## indium gallium oxide (amorphous, 1 In per 1 Ga), In atom (bonded to 5 O; 3.51 Å from the defect) at an O vacancy holding one H (charge -1; as H on metal; the missing O was bonded to 4 In; nearest metals In at 2.1 Å, In at 2.3 Å, In at 2.3 Å, In at 2.6 Å and Ga at 3.1 Å)
r2SCAN results
remark: not checked against measurements; a learned potential made the glass; it may ionize in a larger cell; metals trap two of the electrons, and in HSE06 such forms are almost never as stable as charge +1; without the cell's charged background, about 0.2 eV higher per unit of positive charge; with the core hole its sign may differ
initial-state In 1s binding-energy shift (relative to its element's mean in the defect-free film): 0.07 eV
initial-state In 1s binding-energy shift (relative to the same atom without the defect): 0.22 eV

## 4H-SiC (P63mc), Be on Si's site, 4H polytype, hexagonal (h) Si site, charge -2, no free-carrier scattering, averaged over directions
HSE06 (partly with r2SCAN force constants) + T-matrix and Boltzmann transport results
remark: the same calculation in r2SCAN missed its lab check on dopants that give free carriers; the defect's scattering is probably a little low; the change in the bonds probably reaches beyond the atoms calculated
threshold defect concentration (lowering the lattice thermal conductivity at 300 K by 10%): 3.3e+19 cm⁻³
threshold defect concentration (lowering the lattice thermal conductivity at 300 K by 50%): 5.5e+20 cm⁻³

## Si segregated at the Σ5 (210)[001] symmetric tilt grain boundary in fcc Ir, areal solute density 1/0.83 nm⁻²
r2SCAN results
remark: this method missed its lab check
segregation energy from a substitutional site in bulk Ir (negative if bound) (most stable site): -1.28 eV

## amorphous InGaZnO4 (cooled at 3 K/ps), O atom (bonded to 3 In and 1 Zn; 3.29 Å from the defect) at interstitial H (charge +1; as a hydroxyl; nearest metals Zn at 2.6 Å, Ga at 2.6 Å, Zn at 2.7 Å, In at 2.8 Å and In at 3.2 Å)
r2SCAN results
remark: not checked against measurements; a learned potential made the glass; includes a lasting rearrangement of the glass; without the cell's charged background, about 0.2 eV higher per unit of positive charge; with the core hole its sign may differ
initial-state O 1s binding-energy shift (relative to its element's mean in the defect-free film): 0.39 eV
initial-state O 1s binding-energy shift (relative to the same atom without the defect): 0.10 eV

## dissociation of adsorbed AlH(CH3)Cl into adsorbed AlH(CH3) and Cl on the Al/Ni-terminated NiAl(110) surface
rev-vdW-DF2 results
remark: this method puts whole depositions too far uphill
reaction energy (each species adsorbed separately): 0.43 eV

## nickel monosilicide (NiSi) (#62), dissolved Pt, Δμi ≤ 0 and vacancy E_f ≥ 0 as the only bounds on the rich limits, no limits from other compounds
r2SCAN results
remark: not checked against measurements
equilibrium activation energy of diffusion as an interstitial, from its most stable site (Ni-rich): 3.65 eV
equilibrium activation energy of diffusion as an interstitial, from its most stable site (Si-rich): 4.59 eV

## YAl3N4 (Cm), Si on Y's site, an ordered alloy
r2SCAN with HSE06 band edges + a hydrogenic model with r2SCAN's band mass results
remark: the host's gap may be too narrow; this method missed its lab check
transition level above valence band (+1/0): 3.67 eV
transition level below conduction band (+1/0): 0.04 eV

## silicon-alloyed rutile TiO2 containing 1 Si in place of Ti per 8 formula units, biaxially strained (001) film, ε = -2%, space group C2/m
r2SCAN+rVV10 results
remark: not checked against measurements
effective coordination number of Si: 6
largest displacement of Si from its ideal site: 0.00 Å
largest displacement of O from its ideal site: 0.16 Å

## Si0.5Ge0.5(100), with OH on each dimer's Si and H on its Ge, on alternate sides of the row, reaction O-H* + MoO2Cl2 → O-MoO2Cl* + HCl (first ligand exchange), 1.22 nm² surface cell
transition-state theory on HSE06-D3(BJ)//r2SCAN+rVV10 with a ωB97M-V cluster correction results
remark: r2SCAN+rVV10 missed its lab check on barriers; one random arrangement of the alloy
log10 of the rate constant of crossing the barrier in s⁻¹ (from the adsorbed state, 400 °C): 7.9

## quartz (silicon(IV) oxide) (#154), Si-site vacancy (V(Si)), charge -4, atom: Si with 4 O at 1.54 to 1.67 Å, 3.0 Å from the defect
PBEsol ΔSCF on r2SCAN geometries results
remark: such values missed their lab check; an unsure alignment; the frozen core may make Si's shifts 10 to 20% too large
core-level Si 2p binding-energy shift (relative to the perfect crystal): -4.24 eV

## CaTiO3 crystallized in a perovskite lattice, (001) film clamped to the lattice of SrRuO3, space group Pmn21
r2SCAN+rVV10 results
remark: not checked against measurements
strain energy relative to the stress-free cell: 68.7 meV per formula unit
mean in-plane stress (positive if tensile): 6.5 GPa
imposed biaxial strain (positive if tensile): 2.65 %

## hydroxylated monoclinic ZrO2(-111), with 4.5 bridging OH per nm², reaction O-H* + O-Hf(C5H5)(NMe2)2* → (O)2Hf(C5H5)(NMe2)* + HNMe2 (later ligand exchange; following O-H* + HfCp(NMe2)3 → O-Hf(C5H5)(NMe2)2* + HNMe2; the grafted Hf is bonded to two O of the surface), 1.33 nm² cell
ωB97M-V//r2SCAN+rVV10 results
remark: r2SCAN+rVV10 missed its lab check on barriers
activation barrier: 0.49 eV
reverse barrier (from the adsorbed products): 0.52 eV
overall barrier (largest rise from any state to a later one, desorption included): 0.58 eV

## HI on Mo(110) with 10.7 preadsorbed O atoms per nm², surface cell area 1.12 nm²
optB88-vdW//rev-vdW-DF2 results
remark: the same calculation in rev-vdW-DF2 missed its lab check on clean surfaces; the layer has a lower arrangement that the search missed
adsorption energy (negative if bound): -0.86 eV

## amorphous phase of In-Ga-Zn-O with 1:1:2 cation stoichiometry, Zn atom (bonded to 4 O; 3.26 Å from the defect) at an O vacancy holding one H (charge +1; as H on metal; the missing O was bonded to 1 Ga and 2 Zn; nearest metals Ga at 1.8 Å, Zn at 2.0 Å, Zn at 2.5 Å, Zn at 3.5 Å and Zn at 3.7 Å)
HSE06 on r2SCAN geometries results
remark: such values missed their lab check; a learned potential made the glass
quadrupole coupling C_Q of ⁶⁷Zn: 14.7 MHz

## bare (100) face of TiN, surface Ti atom (bonded to 5 N, and to N of the adsorbate; 0.1 Å below the adsorbate-free surface's top heavy atom) beside intact adsorbed NH3, adsorbate coverage of 0.86 per nm²
r2SCAN ΔSCF on r2SCAN+rVV10 geometries results
remark: its lab check passed, but had no case like this; its calibration, in a metal, may not carry over
core-level Ti 2p3/2 binding energy (from the Fermi level, calibrated to one measured line): 454.88 eV

## amorphous phase of In-Ga-Zn-O with 1:2:1 cation stoichiometry, O atom (bonded to 3 Ga; 3.82 Å from the defect) at interstitial H (charge -1; as H on metal; nearest metals Zn at 1.7 Å, Ga at 1.9 Å, Zn at 2.6 Å, Ga at 2.9 Å and In at 3.0 Å)
r2SCAN results
remark: such values missed their lab check; a learned potential made the glass; usually not the lowest form at this charge; includes a lasting rearrangement of the glass
quadrupole coupling C_Q of ¹⁷O: 5.54 MHz
field-gradient asymmetry η: 0.43

## FeF(CO)⁻ + CO channel of dissociative attachment to FeF(CO)2 in the gas phase
B2GP-PLYP-D3(BJ)//ωB97X-D3(BJ) results
remark: not checked against measurements; a ground state's spin is unsure; spin-contaminated
thermochemical threshold energy at 0 K: -0.46 eV

## single gas-phase pair of neutral Se and I atoms, lowest state found, impact parameter b = 0, vs. Ecm
scalar-relativistic PBE0 results
remark: not checked against measurements
distance of closest approach (at 1 eV): 1.963 Å
distance of closest approach (at 3 eV): 1.879 Å
distance of closest approach (at 10 eV): 1.708 Å
distance of closest approach (at 30 eV): 1.485 Å
distance of closest approach (at 100 eV): 1.189 Å
distance of closest approach (at 300 eV): 0.924 Å

## the reaction CH3NC(CH3)O* → CH3C(O)NCH2* + H* on Ni(111)
RPBE//rev-vdW-DF2 results
activation barrier from the adsorbed reactant: 1.00 eV

## HI on Al-terminated θ-CuAl2(001) with 13.7 preadsorbed O atoms per nm², surface cell area 1.46 nm²
rev-vdW-DF2 results
remark: this method missed its lab check on clean surfaces; the surface itself rearranges; the layer rearranges into a lower form than its reference; an adsorbed state may be short-lived; the layer has a lower arrangement that the search missed; may include a further rebuilding of the surface
adsorption energy (negative if bound): 0.07 eV

## bare (111)-oriented rhodium surface, C atom (in C4H13NSi2; bonded to 3 H and Si; one of 4 alike) of reacted SiMe3(NHSiMe3) (split into C4H13NSi2 (on Rh) and 2 × CH3 (on Rh)), adsorbate coverage of 1.01 per nm²
r2SCAN ΔSCF on r2SCAN+rVV10 geometries results
remark: not checked against measurements; other products may be lower; the hole is probably overscreened in this small cell
core-level C 1s binding-energy shift (relative to C bonded to 3 H and Si in gaseous SiMe3(NHSiMe3), after adding the adsorbate-free surface's work function): -0.19 eV
final-state (screening) part of the C 1s shift (relative to C bonded to 3 H and Si in gaseous SiMe3(NHSiMe3), after adding the adsorbate-free surface's work function): -1.81 eV

## gaseous Ti(NH2)(OMe)3
PBE0-D3(BJ) results
Ti-N distance (centre to ligand): 1.893 Å
Ti-O distance (centre to ligand): 1.789 Å
intrinsic atomic orbital charge on the central Ti: 1.48 e
Bader charge on the central Ti: 2.29 e

## vacant O site in amorphous In–Ga–Zn oxide (In:Ga:Zn = 2:1:1), S5 (171-atom structural model)
HSE06 + transition-state theory with r2SCAN prefactors results
remark: a learned potential made the glass; not checked against measurements
activation energy of the defect's diffusivity (charge +2, 100 to 400 °C): 1.47 eV
log10 of the diffusivity's Arrhenius prefactor in cm²/s (charge +2, 100 to 400 °C): -1.7

## adlayer of atomic Si on Si-terminated TiSi(210) (axes b < c < a), surface cell area 0.97 nm²
rev-vdW-DF2 results
remark: not checked against measurements
mean formation energy per adsorbate (1.0 per nm², against SiH4(g) and H2(g)): 0.00 eV
mean formation energy per adsorbate (14.4 per nm², against SiH4(g) and H2(g)): -0.29 eV
mean formation energy per adsorbate (15.4 per nm², against SiH4(g) and H2(g)): -0.25 eV
mean formation energy per adsorbate (16.4 per nm², against SiH4(g) and H2(g)): -0.19 eV

## OH-terminated amorphous Al2O3 (7.2 OH nm⁻²), reaction Ru(cymene)(chd) → Ru(cymene)* + chd (Ru(cymene)(chd) = (1,3-cyclohexadiene)(p-cymene)ruthenium), 1.11 nm² supercell
ωB97M-V//r2SCAN+rVV10 results
remark: not checked against measurements; one patch of a glass that a learned potential made; other bonds change too; the slab has a lower form
reaction energy (from the separated reactants to the separated products): 2.46 eV

## diamond cubic elemental silicon, Ag–H complex (Ag(Si)–H(i)), μ_tot(q = -1) = 1 μB, μ_tot(q = -2) = 0 μB
DD-r2SCAN results
remark: this level is far from its measurements
mass-weighted displacement ΔQ between the charge states (-1/-2): 1.57 amu^½ Å
largest displacement of an atom between the charge states (-1/-2): 0.10 Å

## polar Pca2₁ phase of HfO2 with 6.25 cat.% Lu and compensating vacancies on 1.56% of O sites, (001) thin film under 0% biaxial strain, one quasirandom Hf30Lu2O63 supercell
r2SCAN+rVV10 results
remark: not checked against measurements
lattice constant a: 5.238 Å
lattice constant b: 5.029 Å
lattice constant c: 5.067 Å

## substitutional N at the O site in a-InGaZnO with In:Ga:Zn = 2:3:1, EF = EC, relative to ½N2 and ½O2, O site with neighbors Ga (1.88 Å), Ga (2.02 Å), Zn (2.12 Å) and In (2.22 Å) in the pristine host
HISS results
remark: a learned potential made the glass; not checked against measurements, and a related check on crystals missed; one site in one model
formation energy (charge +1): 6.87 eV
formation energy (charge -1): 3.35 eV

## transition-state structure for the Si(OCH3)2(CH2CH2CH3)(OB(OSiH3)2) + CH3OH channel of the gas-phase Si(OCH3)3(CH2CH2CH3) + B(OH)(OSiH3)2 reaction, singlet path; second reactant: a molecular model of boron's hydroxyl; surface modeled: silica
ωB97X-D3(BJ) results
Si-O distance (breaking bond): 1.80 Å
Si-O Mayer bond order (breaking bond): 0.78
H-O distance (breaking bond): 1.39 Å
H-O Mayer bond order (breaking bond): 0.23
Si-O distance (forming bond): 2.10 Å
Si-O Mayer bond order (forming bond): 0.46

## HfO2 (polar orthorhombic, Pca2_1) co-doped with La on 6.25% and Ce on 3.12% of cation sites, with charge-compensating vacancies on 1.56% of the O sublattice, fully relaxed, one Hf29La2CeO63 SQS, uniform shift-across (SA) switching path through Pbcm, O passing through the cation planes
r2SCAN results
remark: the same calculation in r2SCAN+rVV10 missed its lab check; real films switch at far lower fields
intrinsic coercive field from the path's steepest slope (forward): 17.6 MV/cm
intrinsic coercive field from the path's steepest slope (backward): 17.6 MV/cm

## an isolated pair of neutral Ga and Xe atoms, lowest electronic state found, head-on collision, by centre-of-mass energy
scalar-relativistic r2SCAN results
remark: not checked against measurements
distance of closest approach (at 1 eV): 2.460 Å
distance of closest approach (at 3 eV): 2.150 Å
distance of closest approach (at 10 eV): 1.797 Å
distance of closest approach (at 30 eV): 1.481 Å
distance of closest approach (at 100 eV): 1.153 Å
distance of closest approach (at 300 eV): 0.900 Å

## single gas-phase pair of neutral In and Os atoms, lowest state found, impact parameter b = 0, vs. Ecm
scalar-relativistic Hartree-Fock results
remark: not checked against measurements; lacks spin-orbit coupling, which matters here
distance of closest approach (at 1 eV): 2.244 Å
distance of closest approach (at 3 eV): 2.090 Å
distance of closest approach (at 10 eV): 1.826 Å
distance of closest approach (at 30 eV): 1.558 Å
distance of closest approach (at 100 eV): 1.252 Å